{"compound": "a-SiO2 in the dried state (surface concentration of free OH: 1.4/nm²) with Si sites that are strained and exposed", "system": "reaction SnCl4 → SnCl3* + Cl*, 1.45 nm² cell", "method": "HSE06-D3(BJ)//r²SCAN+rVV10", "remark": "r2SCAN+rVV10 missed its lab check on barriers; an unconfirmed saddle; one patch of a glass that a learned potential made; the slab has a lower form", "activation barrier (from the adsorbed state) [eV]": 0.59, "transition-state energy (relative to the separated reactants) [eV]": -0.38}